First-principles data

Within GGA-PBEsol, the silver copper aluminum sulfide AgCuAl2S4 (#121) is found to have a ΔE_f of -0.8 eV atom⁻¹.
Zn3GaAlS6 (R3m) was studied in GAM (remark: doubtful: it includes the strain energy of another functional's geometry), where its ΔE_f equals -0.5 eV atom⁻¹.